PbTaO3 (Pm-3m) by PBE (remark: without LO-TO splitting) => ω_max(Γ) 523 cm^-1